First-principles data

With r²SCAN, we obtain for N₄Nd₃Pu (space group P2/c) a nearest neighbours (Pu–N) of 2.44 Å and a nearest neighbours (Nd–N) of 2.53 Å.
Calculations on AuS₂SeSn₄ (space group P2/m) with r²SCAN yield an electrons per atom (filled shells, Au 5d) of 9.6, a band centre from the Fermi level (filled shells, Au 5d) of -5.14 eV, an electrons per atom (filled shells, Sn 5s) of 1.8, a band centre from the Fermi level (filled shells, Sn 5s) of -6.58 eV, an electrons per atom (filled shells, Sn 5p) of 1.9 and an electrons per atom (filled shells, Se 4p) of 4.5.
With r²SCAN, we obtain for Ni₂Si₂Sr (space group Cmcm) an interband ε2 (3 eV) of 7.8 and an interband ε2 (5 eV) of 6.6.
With r²SCAN, we obtain for Co₂Ga₃Sc₂ (space group C2/m) an electrons per atom (filled shells, Sc 3d) of 1.8, a band centre from the Fermi level (filled shells, Sc 3d) of -1.98 eV, an electrons per atom (filled shells, Co 3d) of 8.0, a band centre from the Fermi level (filled shells, Co 3d) of -1.59 eV, an electrons per atom (filled shells, Ga 4s) of 1.1 and a band centre from the Fermi level (filled shells, Ga 4s) of -6.94 eV.
Calculations on Bi₄La₃Rh₃ (space group I-43d) with r²SCAN+rVV10 yield a mean Bader basin volume (La) of 22.3 Å³, a mean Bader basin volume (Rh) of 22.4 Å³ and a mean Bader basin volume (Bi) of 30.4 Å³.
With r²SCAN+rVV10, we obtain for C14H12AgN3O5 (space group P-1) a formation energy of -0.17 eV per atom.
Calculations on Cr₂Se₄Tl (space group P2/m) with r²SCAN+rVV10 yield a sizes of spin moments (with spin-orbit coupling, Cr) of 2.82 μB, a sizes of spin moments (with spin-orbit coupling, Se) of 0.18 μB and a net spin moment (with spin-orbit coupling) of 5.22 μB per formula unit.
With r²SCAN+U, we obtain for InMnO₃ (space group P2₁/m) a field gradient Vzz (Mn) of 5.42 ×10²¹ V/m², a field gradient's asymmetry (Mn) of 0.28, a quadrupole coupling size (Mn) of 43.2 MHz, a highest NQR line (Mn) of 12.8 MHz, a field gradient Vzz (In) of 10.9 ×10²¹ V/m² and a field gradient's asymmetry (In) of 0.50.
With r²SCAN+U, we obtain for BaW4O12 (space group Im-3m) an absorption of a small sphere in water (400 to 700 nm) of 2.3 μm²/μm³ and an absorption of a small sphere in water (700 to 1350 nm) of 45 μm²/μm³.
With r²SCAN, we obtain for InS₄Se₄Ta₄ (space group F-43m) a hydrostatic bulk modulus of 72.9 GPa.
Calculations on Ag₂GaRh (space group P4/mmm) with r²SCAN yield a permittivity at 633 nm (ε1) of -3.3 and a permittivity at 633 nm (ε2) of 16.
With r²SCAN, we obtain for K₂Mo₃O₁₂Ti (space group R-3m) a mean Bader basin volume (K) of 23.8 Å³, a mean Bader basin volume (Ti) of 6.7 Å³, a mean Bader basin volume (Mo) of 8.4 Å³ and a mean Bader basin volume (O) of 15.2 Å³.
With r²SCAN, we obtain for Ga₈Pt₃Y₃ (space group C2/m) an electrons per atom (filled shells, Ga 4p) of 2.2 and a band centre from the Fermi level (filled shells, Ga 4p) of -3.76 eV.
With r²SCAN, we obtain for Al₂Li₂S₃Se (space group C2) a bulk modulus of 47 GPa.
With r²SCAN, we obtain for Ag2IrO5 (space group C2/c) an interband ε2 (0.5 eV) of 46, an interband ε2 (0.75 eV) of 46, an interband ε2 (1 eV) of 31, an interband ε2 (1.25 eV) of 21, an interband ε2 (1.5 eV) of 19 and an interband ε2 (2 eV) of 8.7.
Calculations on Cl₅Rb₂Y (space group Pnma) with r²SCAN+rVV10 yield a nearest neighbours (Y–Cl) of 2.65 Å and a nearest neighbours (Rb–Cl) of 3.21 Å.